First-principles data

compound; method; distance to the nearest Cu atom (at its lowest site) [Å]; height above the clean surface's outermost atom (at its lowest site) [Å]; Bader charge (at its lowest site) [e]; magnitude of its Hirshfeld spin moment (at its lowest site) [μB]; energy in the hcp hollow less that in the fcc hollow [eV]
cobalt adatom on copper (111); r2SCAN+rVV10; 2.36; 1.82; 0.21; 2.11; 0.012